With DFT (r2SCAN), we obtain for tetragonal Al2GeSe [I-42d] a bulk modulus of 63 GPa.

Calculations on ZnSnAsP [I212121] with r²SCAN+rVV10 yield a shear modulus μ of 39 GPa and a modulus of elasticity in tension of 99 GPa.